First-principles data

Compound & System & Method & Remark & Result \\
\hline
splitting of surface-bound O3 into surface-bound O2 and O on the rhodium (111) surface already carrying 1.3 cyclopentadienyl ligands per square nanometer & 1.57 nm² surface supercell & rev-vdW-DF2 & this method missed its lab check on clean surfaces' barriers; no saddle, as the path falls straight to the products; a reactant or product has no intact minimum & height of the proposed path's energy maximum above the individually adsorbed products 2.22 eV; peak energy of the proposed reaction pathway with respect to the gaseous reactant -3.14 eV \\
the reaction O3* → O2* + O* on Ru(10-15) precovered with 2.4 Me-amd per nm² & 1.69 nm² cell, Me-amd: N,N'-dimethylacetamidinate & optB88-vdW//rev-vdW-DF2 & the same calculation in rev-vdW-DF2 missed its lab check on clean surfaces' barriers; an adsorbed state may be short-lived; it may split as it lands; no saddle, as the path falls straight to the products; a reactant or product has no intact minimum & height of the proposed path's energy maximum above the individually adsorbed products 2.87 eV \\